{"formula": "bare (110)-oriented molybdenum surface", "case": "surface Mo atom (bonded to 10 Mo, and to C of the adsorbate; level with the adsorbate-free surface's top heavy atom; one of 4 alike) beside reacted CF2 (split into CF (on Mo) and F (on Mo)), θ = 0.89 nm⁻²", "xc": "PBEsol ΔSCF on r2SCAN+rVV10 geometries", "remark": "its lab check passed, but had no case like this; other products may be lower", "binding energy of the Mo 3d5/2 photoemission line (zero at the Fermi level, calibrated using one measured line) [eV]": 227.71, "Mo 3d5/2 relative binding energy (substrate line set to zero) [eV]": -0.19}